Calculations on Ca2AcHF6 in Imm2 with HSE yield a calculated bandgap of 5.68 eV.
With r²SCAN+rVV10, we obtain for rhombohedral CaO<sub>2</sub>Sr in R-3m a magnetic moment of 0.00 μ_B/atom.
Calculations on trigonal B<sub>8</sub>Ge<sub>3</sub>MoNb<sub>6</sub> in P3m1 with r²SCAN yield a magnetic moment of 0.00 μ_B/atom.
Calculations on cubic LuPd<sub>2</sub>Zn in Fm-3m with r²SCAN yield a solar absorptance of a flat surface of 28 %, a −ε<sub>1</sub>/ε<sub>2</sub> at 633 nm of 0.75, a power reflection coefficient at 633 nm of 57 %, a T<sub>vis</sub> (daylight, 10 nm thick film) of 50 %, a variation of reflectance R with polarisation at 633 nm of 0 points and an imaginary part of the interband dielectric function averaged over 800–2500 nm of 11.5.
With r²SCAN+rVV10, we obtain for Pd3AuTl2Se in R-3m a formation enthalpy of -0.21 eV per atom.
With HSE, we obtain for orthorhombic Ca<sub>2</sub>F<sub>5</sub>H<sub>2</sub>Y in Imm2 a calculated direct band gap of 3.75 eV.
With r²SCAN, we obtain for trigonal BKO<sub>4</sub>Ti in P3c1 a magnetic moment of 0.00 μ_B/atom.
With r²SCAN, we obtain for tetragonal Ba<sub>4</sub>OSb<sub>2</sub> in I4mm a max. k_t² of 5.4 %, a max. longitudinal piezoelectric d coefficient of 16.0 pC/N, a piezoelectric coefficient e<sub>33</sub> along the direction of its maximum of 0.71 C/m², a highest longitudinal piezoelectric g coefficient of 92.1 mV m/N, a hydrostatic piezoelectric coefficient d<sub>h</sub> of 8.4 pC/N and a max. piezoelectric d<sub>shear</sub> over all cuts of 14.0 pC/N.
With r²SCAN+rVV10, averaged at 300 K, we obtain for cubic AuI<sub>6</sub>Rb<sub>2</sub>Sc in Fm-3m a ⟨m<sub>h</sub>*⟩ of 0.60 m₀.
Calculations on cubic Bi<sub>12</sub>O<sub>20</sub>Pb in I23 with r²SCAN yield a largest principal effective mass of holes of 1.31 m₀, a vertical energy spacing from the valence band edge to the next band below of 0.00 eV, a smallest vertical gap to the next band up among states near the conduction band edge of 0.52 eV, a minimum VB1–VB2 splitting over states near the VBM of 0.00 eV, an energy separation between the CBM and the opposite-spin conduction band edge of 0.00 eV and a depth of the highest opposite-spin valence state below the valence band maximum of 0.00 eV.
With HSE, we obtain for rhombohedral Mg<sub>4</sub>SSe<sub>3</sub> in R3m a calculated bandgap of 3.69 eV.
Calculations on rhombohedral F<sub>6</sub>Na<sub>2</sub>PbSn in R3 with GGA-PBEsol yield a piezoelectric coefficient e<sub>33</sub> along the direction of its maximum of 1.62 C/m², a hydrostatic piezoelectric coefficient d<sub>h</sub> of 29.7 pC/N, a highest piezoelectric coupling k² for thickness-longitudinal vibration of 38.4 %, a minimum principal strain per unit electric field along the polar axis of 8.1 pC/N, a k²_max (thickness-shear mode) of 65.1 % and a largest transverse piezoelectric stress coefficient e<sub>31</sub>,f of a film clamped in plane of 2.03 C/m².